PBE gives the AgCuSn(001) surface (#139) (film thickness 19.2 Å) a mean nearest-neighbour (NN) spacing of 2.745 Å, a separation of the film's two opposite outermost atomic planes of 16.61 Å and a separation of the closest pair of atoms of 2.704 Å.
PBEsol gives the rutile-type IrO2(100) surface (film thickness 9.0 Å) an E_surf of 2.27 J/m2.
LAK predicts that HfNbCN (#160) has an average DOS within approximately ±0.4 eV of the Fermi level of 0.305 states/eV per atom.
PBEsol gives ordered In0.5Ga0.5Sb (#31) a ΔE_f of -0.09 eV/atom.
rev-vdW-DF2 predicts that a neutral N vacancy (site 2 of 2) in BN (P-6m2) (48-atom cell) (remark: doubtful: the moment doesn't fit the electron count, so bands are partly filled on this k-mesh) has a net spin magnetisation per cell of 0.777 Bohr magnetons and a maximum local spin moment of 0.076 Bohr magnetons.
PBEsol gives the C54 TiGe2(100) surface (#70) (film thickness 7.5 Å) an E_surf of 1.82 J/m2.
PBE gives the β-Si3N4(0001) surface (#176) (film thickness 4.4 Å) a mean nearest-neighbour (NN) spacing of 1.675 Å, a separation of the film's two opposite outermost atomic planes of 3.609 Å and a separation of the closest pair of atoms of 1.616 Å.
LDA predicts that the (11-20) surface of NaAlSSe (R3m) (16.2 Å film) has a calculated energy gap of 1.79 eV.
vdW-DF-cx predicts that FeCo2Pd5 (Pm) has an average DOS within approximately ±0.4 eV of the Fermi level of 1.000 states/eV per atom, an electron spin polarization in an energy window around E_F of -55.79 % and a maximum local spin moment of 3.057 Bohr magnetons.
PBE gives the NbAs2(110) surface (#139) (film thickness 12.0 Å) an average DOS within approximately ±0.2 eV of the Fermi level of 0.501 states/eV per atom.
PBEsol gives LaSi2NbO8 (I-4m2) a cell volume per atom of 11.8 Å³/atom.
PBE gives the Sn2CGe(11-20) surface (#156) (film thickness 7.9 Å) a mean nearest-neighbour (NN) spacing of 2.294 Å, a separation of the film's two opposite outermost atomic planes of 7.483 Å and a separation of the closest pair of atoms of 2.111 Å.